palladium germanide (Pd$_{2}$Ge) (P4/nmm) by r2SCAN+SOC -> electronic density of states near the Fermi level (within about 0.4 eV) 0.199 states/eV per atom
AlB2-type hafnium diboride by TPSS -> electronic density of states near the Fermi level (within about 0.4 eV) 0.094 states/eV per atom
Pt-Al compound Pt$_{4}$Al (I4/m) by DFT (LDA) -> electronic density of states near the Fermi level (within about 0.4 eV) 0.890 states/eV per atom
V-W compound VW (R$\bar{3}$m), m/n superlattice, m = 4, n = 4 by MN15-L -> electronic density of states near the Fermi level (within about 0.4 eV) 0.855 states/eV per atom
BaSrGa2Al2 (P4mm) by HSE12 -> electronic density of states near the Fermi level (within about 0.4 eV) 0.198 states/eV per atom
ordered Sn$_{2}$Te$_{0.5}$S$_{2.5}$ (Cm) by r2SCAN+rVV10 -> electronic density of states near the Fermi level (within about 0.4 eV) 0.339 states/eV per atom, modulus of rigidity (Hill average) 17.14 GPa, Young's modulus (Voigt–Reuss–Hill average) 44.23 GPa, highest Γ-point phonon frequency of the simulation cell 273.7 1/cm, Voigt-Reuss-Hill Poisson ratio ν$_{VRH}$ 0.290
Nb3VSe10 (Pm) by r2SCAN+D3(BJ) -> electronic density of states near the Fermi level (within about 0.4 eV) 0.186 states/eV per atom
Zr$_{3}$HfTi$_{2}$Ge$_{2}$Si (Amm2) by DFT-r2SCAN -> electronic density of states near the Fermi level (within about 0.4 eV) 0.623 states/eV per atom, highest Γ-point phonon frequency of the simulation cell 432.9 1/cm, energy of mixing ΔE$_{mix}$ (reference states: Zr$_{3}$Ti$_{3}$Ge$_{2}$Si and Zr$_{3}$Hf$_{3}$Ge$_{2}$Si, both in space group P$\bar{6}$2m) 7.528 meV per atom
ordered Mg$_{0.75}$Zn$_{0.25}$Ge$_{2}$ (R$\bar{3}$m) by HISS -> electronic density of states near the Fermi level (within about 0.4 eV) 0.170 states/eV per atom
zinc copper oxide (ZnCu$_{3}$O$_{4}$) (Pm$\bar{3}$m) by vdW-DF3-opt1 -> electronic density of states near the Fermi level (within about 0.4 eV) 0.539 states/eV per atom
BaSr$_{2}$ZrAl$_{2}$O$_{9}$ (P$\bar{3}$m1), (0001) in-plane biaxial strain of +0.5% by HSE12+SOC -> electronic density of states near the Fermi level (within about 0.4 eV) 0.352 states/eV per atom, total energy per atom referenced to zero strain 0.573 meV per atom, average of the two in-plane principal stresses (tension taken as positive) 1.543 GPa
La-Y-Bi compound LaYBi$_{2}$ (C2/m) by SOGGA -> electronic density of states near the Fermi level (within about 0.4 eV) 0.196 states/eV per atom
La-Ni-Ga compound LaNi$_{2}$Ga$_{5}$ (Immm) by BLYP -> electronic density of states near the Fermi level (within about 0.4 eV) 0.426 states/eV per atom
Cr-Al compound CrAl$_{5}$ (P6$_{3}$22) by DFT-PBEsol -> electronic density of states near the Fermi level (within about 0.4 eV) 0.302 states/eV per atom, modulus of rigidity (Hill average) 90.70 GPa, Young's modulus (Voigt–Reuss–Hill average) 216.6 GPa, stiffness matrix element C11 223.5 GPa, stiffness matrix element C12 64.94 GPa, stiffness matrix element C13 55.74 GPa
ordered HfTiAs$_{0.5}$Sb$_{0.5}$ (I4mm) by optB88-vdW -> electronic density of states near the Fermi level (within about 0.4 eV) 0.633 states/eV per atom
ordered Nb$_{2}$Te$_{0.5}$Se$_{0.5}$ (Imma) by optB88-vdW -> electronic density of states near the Fermi level (within about 0.4 eV) 0.633 states/eV per atom, energy of mixing ΔE$_{mix}$ (reference states: Nb$_{2}$Se and Nb$_{2}$Te, both in space group P4/nmm) -8.387 meV per atom
Mg-Sc-Co-Ni compound MgScCo$_{2}$Ni$_{2}$ (Imm2) by vdW-DF2 -> electronic density of states near the Fermi level (within about 0.4 eV) 1.034 states/eV per atom, spin polarisation in the vicinity of the Fermi level -42.89 %, maximum atom-resolved spin moment 1.101 μB
ordered HfTa$_{0.5}$Nb$_{0.5}$Si$_{0.5}$Ge$_{0.5}$ (C2/c) by HISS -> electronic density of states near the Fermi level (within about 0.4 eV) 0.322 states/eV per atom, energy of mixing ΔE$_{mix}$ (reference states: Hf$_{2}$TaNbGe$_{2}$ and Hf$_{2}$TaNbSi$_{2}$, both in space group Immm) 0.219 meV per atom
Ta-Ru compound TaRu$_{5}$ (Amm2) by DFT-PBEsol -> electronic density of states near the Fermi level (within about 0.4 eV) 0.965 states/eV per atom
Mg-Y-In compound MgY$_{2}$In (Immm) by HSEsol -> electronic density of states near the Fermi level (within about 0.4 eV) 0.515 states/eV per atom
niobium molybdenum silicide (Nb$_{2}$Mo$_{3}$Si) (Cmmm) by HISS -> electronic density of states near the Fermi level (within about 0.4 eV) 0.469 states/eV per atom, highest Γ-point phonon frequency of the simulation cell 338.0 1/cm, energy of mixing ΔE$_{mix}$ (reference states: Nb$_{5}$Si and Mo$_{5}$Si, both in space group Cmmm) -54.58 meV per atom
zirconium vanadium oxide (ZrVO$_{4}$) (Pc) by DFT (LDA) -> electronic density of states near the Fermi level (within about 0.4 eV) 0.405 states/eV per atom, spin polarisation in the vicinity of the Fermi level 85.84 %, maximum atom-resolved spin moment 0.945 μB
ordered Ba$_{0.25}$Sr$_{0.75}$AgIn (Pm) by DFT-r2SCAN -> electronic density of states near the Fermi level (within about 0.4 eV) 0.547 states/eV per atom
Cu3CdZn2Te6 (P3m1) by DFT-PBEsol -> electronic density of states near the Fermi level (within about 0.4 eV) 0.485 states/eV per atom